With DFT (r2SCAN), we obtain for the (111) face of 3C-silicon carbide (space group F-43m, #216) (remark: may be polar) a surface energy of 4.25 J/m2. In experiments on SiC (phase not stated), the mean surface energy is 2.8 J/m² (ceramic). With r²SCAN+rVV10, we obtain for the (201) face of In2GeI8 (space group C2/m, #12) a surface energy of 0.15 J/m2. With DFT (r2SCAN), we obtain for the (111) face of TcCuAl2 (space group P4/mmm, #123) a surface energy of 1.80 J/m2. With DFT (r2SCAN), we obtain for the (010) face of Co2Mn3O8 (space group Pmn21, #31) a surface energy of 1.05 J/m2. With r²SCAN+rVV10, we obtain for the (11-21) surface of In2BiSe (space group P-3m1) a surface energy of 0.44 J/m2. Calculations on the (112) face of Fe3Al2Si4 (space group Cmcm, #63) (non-spin-polarized) with DFT (r2SCAN) yield a surface energy of 2.02 J/m2. With r²SCAN+U, we obtain for the (101) face of NiGeO2 (space group P21, #4) a surface energy of 0.55 J/m2. With DFT (r2SCAN), we obtain for the (001) face of CuRh2O4 (space group I41/amd, #141) a surface energy of 1.28 J/m2. With DFT (r2SCAN), we obtain for the (100) face of Dy6Mn23 (space group Fm-3m, #225) a surface energy of 1.49 J/m2. With DFT (r2SCAN), we obtain for the (210) face of murashkoite (iron monophosphide) a surface energy of 1.76 J/m2. Calculations on the (101) face of 1212-type TlSr2CaCu2O7 with DFT (r2SCAN) yield a surface energy of 1.09 J/m2. Calculations on the (021) surface of SrW2O6 (space group C2/m) with DFT (r2SCAN) yield a surface energy of 0.96 J/m2. Calculations on the (110) face of Cd2Si2Sb3P (space group C2, #5) with DFT (r2SCAN) (remark: may be polar) yield a surface energy of 0.60 J/m2. With r²SCAN+rVV10, we obtain for the (11-24) surface of CaCuAs (space group P63/mmc) a surface energy of 1.10 J/m2. With DFT (r2SCAN), we obtain for the (310) face of Tl2HgSiSe4 (space group I-42m, #121) a surface energy of 0.21 J/m2. With r²SCAN+rVV10, we obtain for the (010) face of PbTi3O7 (space group P21/m, #11) a surface energy of 0.97 J/m2. Calculations on the (01-18) surface of Fe6Co (space group R-3m) with DFT (r2SCAN) yield a surface energy of 2.73 J/m2. Calculations on the (001) face of Sc4PdZn3 (space group P4/mmm, #123) with DFT (r2SCAN) yield a surface energy of 1.60 J/m2. Calculations on the (20-1) face of Bi2O2(SO3) (space group P1, #1) with r²SCAN+rVV10 yield a surface energy of 0.59 J/m2. Calculations on the (210) surface of cubic perovskite BaMoO3 (space group Pm-3m) with DFT (r2SCAN) yield a surface energy of 1.47 J/m2. With r²SCAN+rVV10, we obtain for the (11-2) surface of Ca5P8 (space group C2/m) a surface energy of 0.94 J/m2. Calculations on the (103) face of Mn2RhPb (space group I-4m2, #119) with DFT (r2SCAN) yield a surface energy of 0.96 J/m2. Calculations on the (01-12) surface of Zr2FeCo3 (space group R-3m) with DFT (r2SCAN) yield a surface energy of 2.35 J/m2. With DFT (r2SCAN), we obtain for the (10-11) surface of Re2C (space group P63/mmc) a surface energy of 3.84 J/m2.